Calculated properties

| crystal | space group | case | theory | remark | largest shift of a host atom [Å] |
|---|---|---|---|---|---|
| TiCoAl | I4mm, tetragonal | neutral V<sub>Co</sub> center, calculated in a cell of 27 atoms | DFT-r2SCAN | - | 0.115 |
| Ag4CuIn3 | P3m1 | neutral In vacancy (site 2 of 3), 32-atom cell | DFT-r2SCAN | doubtful: the cells may differ in a second way, such as a distortion that only some of them made, so their differences needn't come from the stated change | 0.407 |
| Hf<sub>2</sub>MoPt | P4/mmm, tetragonal | neutral O<sub>i</sub> center, calculated in a cell of 32 atoms | DFT-r2SCAN | - | 0.479 |
| RbCuCl<sub>3</sub> | C2/c, monoclinic | neutral V<sub>Cl</sub> center (site 2 of 3), calculated in a cell of 40 atoms | DFT-PBEsol | - | 0.764 |
| In<sub>3</sub>NPAs | Cm, monoclinic | neutral V<sub>In</sub> center (next to 2 N), calculated in a cell of 36 atoms | DFT-PBEsol | - | 1.073 |
| SnSi<sub>6</sub>CGe<sub>6</sub> | P1, triclinic | neutral V<sub>Si</sub> center (site 3 of 6), calculated in a cell of 28 atoms | DFT-r2SCAN | - | 0.499 |
| CaPbSn2O6 | Amm2 | neutral O interstitial, 30-atom cell | DFT-HSE06 | - | 1.425 |
| Nb<sub>2</sub>Ru | I4/mmm, tetragonal | neutral N<sub>i</sub> center, calculated in a cell of 27 atoms | DFT-r2SCAN | - | 0.392 |